Simulation summary

## Ga3Ge3La2Pt2 (C2, #5)
DFT-PBEsol results
average DOS within approximately ±0.4 eV of the Fermi level: 0.298 states/eV per atom
excess enthalpy over a mechanical mixture of I4mm LaPtGa3 and I4mm LaPtGe3: -24.31 meV per atom

## RhTa5 (P4/mmm, #123), Ta-site Sn (SnTa) (site 2 of 3), 1 in every 20 substituted
r2SCAN+rVV10 results
average DOS within approximately ±0.4 eV of the Fermi level: 0.748 states/eV per atom

## CaPtGa5 (P4/mmm)
DFT (LDA) results
average DOS within approximately ±0.4 eV of the Fermi level: 0.302 states/eV per atom

## ordered Ti2Sn0.5Si0.5N (P-6m2, #187), N-site P (PN), 1 in every 8 substituted
HISS results
average DOS within approximately ±0.4 eV of the Fermi level: 0.437 states/eV per atom

## C2Hf3 (C2/m, #12)
DFT-HSE06 results
average DOS within approximately ±0.4 eV of the Fermi level: 0.366 states/eV per atom

## AgInZn (P3m1, #156), neutral In vacancy (VIn), 27-atom host supercell
DFT-r2SCAN results
remark: doubtful
average DOS within approximately ±0.4 eV of the Fermi level: 0.316 states/eV per atom

## ordered Hf0.5Zr1.5VN3 (P-1, #2), neutral N self-interstitial (N(i)), 24-atom host supercell
rev-vdW-DF2 results
average DOS within approximately ±0.4 eV of the Fermi level: 0.348 states/eV per atom

## TaMo5Ir6 (Pmm2)
vdW-DF2 results
average DOS within approximately ±0.4 eV of the Fermi level: 0.669 states/eV per atom

## Ba2Ag3GaSn4 (P-4m2), In substituting for Ag (4-fold site), 1 in 12
r2SCAN+SOC results
average DOS within approximately ±0.4 eV of the Fermi level: 0.358 states/eV per atom

## Ni9W4 (R-3m, #166), neutral Ni vacancy (VNi) (6-fold site), 52-atom host supercell
r2SCAN+rVV10 results
average DOS within approximately ±0.4 eV of the Fermi level: 1.063 states/eV per atom

## Co2Mo3Rh2Ta (Fmm2, #42)
GAM results
average DOS within approximately ±0.4 eV of the Fermi level: 0.915 states/eV per atom
excess enthalpy over a mechanical mixture of Pmmm Mo2RhCo and Pmmm Ta2RhCo: -4.770 meV per atom

## Al5RuW2 (P4/mmm, #123), Al-site Pb (PbAl) (next to 8 Al and 4 W), 1 in every 20 substituted
r2SCAN+SOC results
average DOS within approximately ±0.4 eV of the Fermi level: 0.559 states/eV per atom

## Pt2Si3 (P63/mmc), Re substituting for Si (4-fold site), 1 in 18
DFT-r2SCAN results
average DOS within approximately ±0.4 eV of the Fermi level: 0.310 states/eV per atom

## MgPd4Sb (C2/m, #12), neutral Sb antisite on the Pd site (SbPd) (next to 2 Mg, 7 Pd and 3 Sb), 36-atom host supercell
DFT-PBEsol results
average DOS within approximately ±0.4 eV of the Fermi level: 0.383 states/eV per atom

## ScCu5Sn2 (P4/mmm)
DFT (LDA) results
average DOS within approximately ±0.4 eV of the Fermi level: 0.325 states/eV per atom

## Ga3PtY4 (P1, #1)
DFT-r2SCAN results
average DOS within approximately ±0.4 eV of the Fermi level: 0.693 states/eV per atom

## Au2CuNi3Sn6 (P-31m, #162), neutral Ni antisite on the Au site (NiAu), 36-atom host supercell
BEEF-vdW results
average DOS within approximately ±0.4 eV of the Fermi level: 0.444 states/eV per atom

## C15 TaV2 (Fd-3m)
OFR2 results
average DOS within approximately ±0.4 eV of the Fermi level: 1.425 states/eV per atom

## Ga3La (P63/mmc, #194), neutral La vacancy (VLa), 24-atom host supercell
DFT-PBEsol results
average DOS within approximately ±0.4 eV of the Fermi level: 0.435 states/eV per atom

## Mn3RuS6 (R-3, #148), neutral H interstitial defect (H(i)), 30-atom host supercell
DFT-r2SCAN results
remark: not the ground state
average DOS within approximately ±0.4 eV of the Fermi level: 0.401 states/eV per atom
spin polarization ratio near the Fermi energy: 87.44 %
total spin magnetic moment of the cell: 34 Bohr magnetons
largest atomic spin magnetic moment: 3.987 Bohr magnetons

## MoSi2-type AlAu2, Al-site Sn (SnAl), 1 in every 16 substituted
MS-B86bl results
average DOS within approximately ±0.4 eV of the Fermi level: 0.235 states/eV per atom

## Bi2O2Te (I4/mmm, #139), Te-site Sb (SbTe), 1 in every 5 substituted
DFT-PBEsol results
average DOS within approximately ±0.4 eV of the Fermi level: 0.171 states/eV per atom

## CoIrLaSi2 (I-4m2, #119), neutral Co vacancy (VCo), 25-atom host supercell
r2SCAN-L results
average DOS within approximately ±0.4 eV of the Fermi level: 0.521 states/eV per atom

## Ta5Si3N (P63/mcm), neutral Ta vacancy (8-fold site), 36-atom cell
GAM results
average DOS within approximately ±0.4 eV of the Fermi level: 0.394 states/eV per atom